crystal; space group; system; functional; result
La2Te2S; Pnma; (013) surface; r²SCAN+rVV10; surface energy per unit area 0.69 J/m2
MnGa7Si8O28; P1; -; DFT-r2SCAN; B0 128 GPa
ordered Mg0.5Zn0.5S; #115; -; r²SCAN+rVV10; mean atomic volume 20.9 Å³ per atom
Ir3Sr2O8; #166; -; DFT-r2SCAN; mean atomic volume 14.1 Å³ per atom